Computed values

[PBE+D3(BJ)] Sb₂SSeI₂ (Pmn2₁, no. 31), -3% biaxial strain in the (001) plane: CBM effective mass = 0.27 m_0
[PBE+D3] InGa5Se4S2 (Cm), +1.2% biaxial strain in the (100) plane: CBM effective mass = 0.13 m_0
[PBEsol] SnSi7C8 (R3m): CBM effective mass = 0.46 m_0
[vdW-DF-C09] Ga₃Sc₂Sb₅ (Imm2, no. 44), on the lattice of Ga3Al2Sb5: CBM effective mass = 0.50 m_0
[PBEsol] ordered Sn₀.₂₅Si₀.₇₅O₂ (Fmm2, no. 42): CBM effective mass = 0.88 m_0
[PBE+D3] Na₇AgB₄O₁₀ (P1, no. 1): CBM effective mass = 0.56 m_0
[r2SCAN] Sr₂AlTaO₆ (P4/mmm, no. 123) (remark: doubtful): CBM effective mass = 0.43 m_0
[PBE] YSc₃O₆ (R3, no. 146), +0.8% uniaxial strain along [0001]: CBM effective mass = 1.62 m_0
[r2SCAN] Mg₂Bi₂O₇ (C2/m, no. 12): CBM effective mass = 0.24 m_0
[LDA] ordered Mg₀.₅Zn₀.₅O (Pm, no. 6), -2.25% biaxial strain in the (001) plane: CBM effective mass = 0.27 m_0
[PBEsol] 1:2 ordered perovskite Ba₃MgNb₂O₉, -1.2% uniaxial strain along [0001]: CBM effective mass = 0.70 m_0
[LDA] Ge₂Al₂O₅ (P3̄m1, no. 164), on the lattice of Ge2Ga2O5: CBM effective mass = 0.74 m_0
[PBEsol] CsRbSCl₆ (P4/nmm, no. 129): CBM effective mass = 0.59 m_0
[PBEsol] PbTi₂SnO₆ (P4/mmm, no. 123) (remark: doubtful): CBM effective mass = 0.66 m_0
[PBE] ZrGeO₄ (P4̄m2, no. 115), at 12 GPa: CBM effective mass = 0.28 m_0
[PBEsol] Pb₂SnTiO₆ (R3m, no. 160): CBM effective mass = 0.85 m_0
[r2SCAN] Cs2CdSe2O6 (R-3m): CBM effective mass = 0.65 m_0
[r2SCAN+rVV10] AlB₃N₂P₂ (P6̄m2, no. 187): CBM effective mass = 0.32 m_0
[PBE+D3(BJ)] ordered GaTe₀.₁₂₅Se₀.₈₇₅ (P3m1, no. 156), -1.6% biaxial strain in the (0001) plane (remark: doubtful): CBM effective mass = 0.34 m_0
[PBE] BiPO₅ (Cc, no. 9): CBM effective mass = 1.52 m_0
[r2SCAN+D3(BJ)] ordered Hf₀.₅Ti₀.₅S₂ (P3m1, no. 156): CBM effective mass = 1.01 m_0
[PBE] LaYAl₂O₆ (P3̄m1, no. 164): CBM effective mass = 0.40 m_0
[LDA] AgGaSeS (I2₁2₁2₁, no. 24), -2% biaxial strain in the (001) plane: CBM effective mass = 0.07 m_0
[mBJ] PbSrPt₂O₆ (P6̄m2, no. 187): CBM effective mass = 0.90 m_0
[r2SCAN] Mo2F5 (C2/c) (remark: not the ground state; doubtful): CBM effective mass = 1.32 m_0
[GFN1-xTB (tight binding)] 6H-SiC (P6₃mc, no. 186), +2% biaxial strain in the (10-10) plane, other dimensions held: CBM effective mass = 0.60 m_0 [experiment: unstrained SiC (6H, P63mc): electron mass 0.61 m_e]
[PBEsol] ordered Hf₀.₅Zr₀.₅O₂ (Pc, no. 7), +2.25% uniaxial strain along [001]: CBM effective mass = 1.70 m_0
[LDA] BaSrHfTiO₆ (F4̄3m, no. 216): CBM effective mass = 0.56 m_0
[LAK] ordered Ga₀.₅Al₀.₅N (P3m1, no. 156): CBM effective mass = 0.26 m_0
[r2SCAN] Ga₂Al₂AsSb₃ (R3m, no. 160), -2.25% uniaxial strain along [0001]: CBM effective mass = 0.20 m_0
[PBE] hexagonal LiZnSb, at 3 GPa: CBM effective mass = 0.13 m_0
[PBEsol] ordered K₀.₂₅Li₁.₇₅O (P4̄3m, no. 215): CBM effective mass = 0.58 m_0